Calculated properties

| formula | case | method | remark | result |
|---|---|---|---|---|
| O vacancy in monoclinic HfO2(010) stack with TiN(001) electrodes and 3.7 extra O per nm² | N = 9.4×10¹³ cm⁻², m-HfO2 site coordinated to 4 Hf, 4.3 Å from the electrode's outermost plane at interface 2 | LAK | one site in one model; includes a wider rearrangement of the stack; not checked against measurements | defect formation energy for electrons exchanged with the electrode Fermi level, with respect to O2 molecules 5.64 eV; E_scav of this O onto an interior N site of the electrode, that N pushed towards or into the interface (negative = favourable) 6.91 eV; reaction energy for O scavenging from this site by an existing N vacancy in the electrode (negative = exothermic) 1.46 eV; energy to move O from this site to the nearer interface (negative if favorable) 3.36 eV |
| Al on Hf's site in a stack of monoclinic HfO2(010) between W(110) electrodes | 10.5 Å from the electrode's outer plane at interface 1, in the monoclinic HfO2, at a site bonded to 7 O, 9.4×10¹³ per cm² | r²SCAN | one site in one model; not checked against measurements | formation energy with E_F pinned to the electrode's Fermi level, against fcc Al and hcp Hf 2.21 eV |